{"compound": "LaRu2P2", "space_group": "I4/mmm, #139", "method": "r2SCAN", "quadrupole coupling size (Ru) [MHz]": 39.4, "highest NQR line (Ru) [MHz]": 11.8, "field gradient Vzz (P) [×10²¹ V/m²]": 0.57, "field gradient's asymmetry (P)": 0.00}
{"compound": "C10H10Cl2N6O2Zn", "space_group": "P21/m", "method": "r2SCAN + SOC", "valence spin splitting [meV]": 0.00, "valence spin splitting coefficient α [eV Å]": 0.00, "conduction spin splitting [meV]": 0.00, "conduction spin splitting coefficient α [eV Å]": 0.00}
{"compound": "CaAuScTe3", "space_group": "P21/m, #11", "method": "r2SCAN+rVV10", "elastic constant (C44) [GPa]": 22.4, "elastic constant (C55) [GPa]": 15.8, "elastic constant (C66) [GPa]": 30.9, "elastic constant (C15) [GPa]": -3.6, "elastic constant (C25) [GPa]": 1.2, "elastic constant (C35) [GPa]": 0.0}
{"compound": "SrNiIrSn2", "space_group": "I-4m2, #119", "method": "r2SCAN", "sizes of spin moments (with spin-orbit coupling, Ni) [μB]": 0.43, "sizes of spin moments (with spin-orbit coupling, Ir) [μB]": 0.16}
{"compound": "Sc2InSi", "space_group": "P21/m, #11", "method": "r2SCAN", "elastic constant (C44) [GPa]": 80.0, "elastic constant (C55) [GPa]": 45.2, "elastic constant (C66) [GPa]": 42.8, "elastic constant (C15) [GPa]": -21.6, "elastic constant (C25) [GPa]": 8.6, "elastic constant (C35) [GPa]": 7.5}
{"compound": "Sr4AsSe2Cl", "space_group": "I4/mmm, #139", "method": "r2SCAN+rVV10 shifted to the HSE06 gap", "computed onset above band gap [eV]": 0.07, "onset of direct absorption at 10 per μm [eV]": 2.85, "direct absorption at 589 nm [per μm]": 2.0, "efficiency of an ideal solar cell 0.5 μm thick by direct absorption [%]": 22.2}
{"compound": "Na2CeNpN4", "space_group": "P2/m, #10", "method": "r2SCAN shifted to the HSE06 gap", "computed onset above band gap [eV]": 0.26, "onset of direct absorption at 10 per μm [eV]": 2.98, "direct absorption at 589 nm [per μm]": 0.00, "efficiency of an ideal solar cell 0.5 μm thick by direct absorption [%]": 12.5}
{"compound": "Co2GeO3", "space_group": "P-1, #2", "method": "r2SCAN+U", "energy above hull [meV/atom]": 261, "density [g/cm³]": 5.29}
{"compound": "Tl2Cd3Br8", "space_group": "C2/m", "method": "r2SCAN+rVV10", "band centre from the valence band top (filled shells, Br 4p) [eV]": -1.73}
{"compound": "SrMnPu2N4", "space_group": "Cmcm", "method": "r2SCAN", "nearest neighbours (Mn–N) [Å]": 1.94, "nearest neighbours (Pu–N) [Å]": 2.28, "nearest neighbours (Sr–N) [Å]": 2.73}
{"compound": "ScNi4Pd", "space_group": "F-43m, #216", "method": "r2SCAN", "formation energy [eV/atom]": -0.4}
{"compound": "beta-LaNiSb3", "method": "r2SCAN", "permittivity at 633 nm (ε1)": -0.21, "permittivity at 633 nm (ε2)": 17}
{"compound": "La6AlSe5", "space_group": "C2/m, #12", "method": "r2SCAN+rVV10", "electrons per atom (filled shells, Se 4p)": 4.5, "band centre from the Fermi level (filled shells, Se 4p) [eV]": -4.21}
{"compound": "C14H10MnN6O4", "space_group": "Cc, #9", "method": "r2SCAN+rVV10", "mean field temperature [K]": 29, "Curie Weiss temperature [K]": -29, "magnon bandwidth [meV]": 3.0, "fastest magnon speed [km/s]": 2.1, "slowest magnon speed [km/s]": 0.22}
{"compound": "Gd3Ru2Ge3", "space_group": "Cmcm, #63", "method": "r2SCAN", "electrons per atom (filled shells, Ge 4s)": 1.3, "band centre from the Fermi level (filled shells, Ge 4s) [eV]": -8.83, "electrons per atom (filled shells, Ge 4p)": 2.8, "band centre from the Fermi level (filled shells, Ge 4p) [eV]": -2.83}
{"compound": "AcMn3Cr4O12", "space_group": "Im-3", "method": "r2SCAN+U", "mean spins with what they induce (Mn) [μB]": 4, "mean spins with what they induce (Cr) [μB]": 3}